Within HSE06, LuRu3O9 (010) in P21/m, no. 11 (terminated by LuO2.5 (out of LuO3) over 2 O, from the bulk band edges) is found to have an E_vac − E_CBM of 4.57 eV.

Within r2SCAN+U, spinel MnFe2O4 (110) (terminated by a half-occupied layer of Fe over O, from the bulk band edges) is found to have an E_vac − E_CBM of 4.59 eV.